r2SCAN meta-GGA predicts that a vanadium-for-tin substitution in niggliite (PtSn) (1 out of 16) (remark: doubtful: the run may have ended in a false, metastable or unconverged electronic or spin state) has a lattice constant a of 4.125 Å, a lattice constant c of 5.470 Å, a mean distance from the doped site to its 6 nearest neighbours of 2.719 Å and a change in volume per atom of -0.625 %.